Simulation summary

r2SCAN gives a (001)-oriented surface of monoclinic Ti4LuC2O4 (space group P2/m) a surface energy σ of 1.6 J/m^2.

r2SCAN predicts that Sr2BiRuO6 (space group C2/m) has a net magnetic moment μ of 0.0 μB/atom.

optB86b-vdW predicts that tetragonal Au2Cu3 (space group I4/mmm) has a net magnetic moment μ of 0.0 μB/atom.

r2SCAN+D4 predicts that monoclinic SbAsSeS2 (space group P21) has a shear elastic modulus of 13 GPa and a modulus of elasticity of 32 GPa.

HSE06 predicts that trigonal Bi4Sr3O9 (space group P3) has a calculated minimum direct band gap of 3.22 eV.

r2SCAN predicts that hexagonal NiTbP (space group P63/mmc) (remark: 4f moments left out) has a net magnetic moment μ of 0.0 μB/atom.

r2SCAN gives a (11-1)-oriented surface of monoclinic Al19Zn20Sb3As20S18 (space group Cm) a surface energy σ of 0.7 J/m^2.

r2SCAN gives the (100) surface of Sc2RuTe2 (space group I-42d) a surface energy σ of 0.8 J/m^2.

r2SCAN predicts that the point defect He_i in cubic Cu4ScY (space group F-43m) (remark: in a cell of 24 atoms) has a binding energy of an extra helium atom to the host lattice of -2.27 eV and a relaxation volume of one He interstitial of 9.1 Å^3.

r2SCAN predicts that a (0001)-oriented surface of rhombohedral Ti10In2N9 (space group R-3m) has a surface energy σ of 0.6 J/m^2.

r2SCAN predicts that a (0001)-oriented surface of hexagonal Sn3Ac (space group P63/mmc) has a WF of 3.6 eV.

LDA against the same mixture relaxed again gives Ca3MgSe4 (space group Pm-3m) (compare: mixture) a formation energy with respect to competing phases (LDA) of 38 meV/atom.